crystal	space group	functional	bulk modulus B [GPa]
TlVO3	Pm-3m	DFT-r2SCAN	196